1. TaCo2Al5 (P2/m): r²SCAN a 4.529 angstrom, cell parameter along the b axis 5.582 angstrom, unit cell dimension c 4.639 angstrom, volumetric mass density 6.440 g/cc, mean nearest-neighbor separation 2.653 angstrom, average distance d_avg from Ta to the 12 nearest atoms 2.706 angstrom
2. IrTa (No. 51), Sc substitutional on Ta (ScTa) (site 2 of 2), 1 in 12: r²SCAN a 13.77 angstrom, cell parameter along the b axis 2.886 angstrom, unit cell dimension c 4.815 angstrom, mean distance between the dopant and its 12 nearest neighbours 2.841 angstrom, relative change in volume per atom 0.482 %
3. In2Ni6N (No. 225): r²SCAN a 7.532 angstrom
4. FrTl2Cl3 (I4/mmm): HSE06 a 4.820 angstrom, unit cell dimension c 20.14 angstrom, volumetric mass density 5.239 g/cc, mean nearest-neighbor separation 3.175 angstrom, minimum interatomic distance 3.059 angstrom
5. Ga2ZnCuLa (No. 119): r²SCAN a 4.287 angstrom, unit cell dimension c 10.30 angstrom
6. Ag9ZnAl2 (P4/mmm): r²SCAN (remark: doubtful: the k-mesh, or the interpolation on it, may be too coarse) a 4.095 angstrom, unit cell dimension c 11.88 angstrom
7. Au2ZnF8 (No. 14), Cd substitutional on Zn (CdZn), 1 in 4: HSE06 a 5.642 angstrom, cell parameter along the b axis 5.855 angstrom, unit cell dimension c 11.19 angstrom, mean distance between the dopant and its 6 nearest neighbours 2.245 angstrom, relative change in volume per atom 1.969 %
8. silicon ditelluride, two-dimensional crystal: HSE06 a 6.804 angstrom, cell parameter along the b axis 9.028 angstrom, separation of the outermost nuclei along the surface normal 3.704 angstrom
9. Ti7As2S2 (No. 44), O substitutional on S (OS), 1 in 6: r²SCAN a 3.320 angstrom, cell parameter along the b axis 12.93 angstrom, unit cell dimension c 7.732 angstrom, mean distance between the dopant and its 8 nearest neighbours 2.446 angstrom, relative change in volume per atom -1.491 %
10. Mg2Ge3O8 (No. 186): r²SCAN a 5.749 angstrom, unit cell dimension c 9.318 angstrom
11. indium sulfide (No. 109), Te substitutional on S (TeS) (2-fold site), 1 in 18: r²SCAN a 7.339 angstrom, unit cell dimension c 11.50 angstrom, mean distance between the dopant and its 2 nearest neighbours 2.717 angstrom, relative change in volume per atom 0.685 %
12. neodymium dioxide (No. 12): PBEsol a 6.603 angstrom, cell parameter along the b axis 3.983 angstrom, unit cell dimension c 6.388 angstrom, volumetric mass density 7.035 g/cc, mean nearest-neighbor separation 2.042 angstrom, average distance d_avg from Nd to the 7 nearest atoms 2.410 angstrom